Crystal & Symmetry & System & Theory & Remark & Result \\
\hline
orthorhombic potassium niobate & - & at 10 GPa & vdW-DF2 & doubtful & direction-averaged hole mass mh (harmonic mean) 1.500 mₑ \\
monoclinic Cr₂TaTi₄W₂ & C2/m, No. 12 & - & MACE-MPA-0 (machine-learned potential) & - & volume per atom 15 Å3/atom \\
trigonal S₂Te₄W₃ & P3m1, No. 156 & at 4.5 GPa & r2SCAN+D3(BJ) & - & volume per atom 22 Å3/atom \\
C20H17N3O3 & P1 & at 1.5 GPa & HSE06+D3(BJ) & doubtful: the cell isn't fully relaxed & calculated lowest direct bandgap 4.223 eV \\